Formula & System & Theory & Result \\
\hline
[Ni(NH3)(H2O)5]2+ cation in aqueous media & oct., spin mult. 3 & B3LYP-D4/C-PCM with no outer waters & bond length from Ni to ammonia 2.062 Å; shortest bond length from Ni to water 2.104 Å; longest bond length from Ni to water 2.109 Å \\
aqueous [Ni(NH3)2(OH)(H2O)3]⁺ & octahedral, triplet & B3LYP-D4/C-PCM with no outer waters & bond length from Ni to ammonia 2.087 Å; bond length from Ni to hydroxide 2.029 Å; shortest bond length from Ni to water 2.157 Å; longest bond length from Ni to water 2.257 Å \\